formula & symmetry & system & functional & remark & surface energy γ [J/m2] \\
\hline
YPdSn(100) surface & Pnma & - & DFT-r2SCAN & - & 1.34 \\
Ba2Au3Pb5(021) surface & Ibam & - & DFT-r2SCAN & - & 0.50 \\
LiZnSb & P63mc & (10-10) surface & r²SCAN+rVV10 & perhaps lowered by a distortion & 0.65 \\
HgTeO3(-111) surface & P-1 & - & DFT-r2SCAN & - & 0.27 \\
Zr5C3As2(01-12) surface & R-3m & - & DFT-r2SCAN & - & 1.50 \\
ordered Hf0.5Ti0.5N(101) surface & C2/m & - & DFT-r2SCAN & - & 1.62 \\
CdInAsS(010) surface & Pmn2_1 & - & DFT-r2SCAN & - & 0.41 \\
Sc4Ir7Ge6(111) surface & Im-3m & - & DFT-r2SCAN & - & 1.84 \\
Hf6Pd7Al16(331) surface & Fm-3m & - & DFT-r2SCAN & - & 1.80 \\
BiSbS3(100) surface & Pnma & - & r²SCAN+D4 & - & 0.22 \\
Nd4PdO7 & P-1 & (122) surface & DFT-r2SCAN & perhaps lowered by a distortion & 1.15 \\
TiW3(111) surface & Fm-3m & - & DFT-r2SCAN & - & 3.34 \\
Cu2MgSiTe4(001) surface & I-42m & - & DFT-PBEsol & may be polar & 0.87 \\
Mg3Au6Zn & P21/m & (20-1) surface & DFT-r2SCAN & - & 0.92 \\
EuPd2Al3(20-21) surface & P6/mmm & - & DFT-r2SCAN & - & 1.29 \\
FeAu(111) surface & P4/mmm & - & DFT-r2SCAN & - & 1.44 \\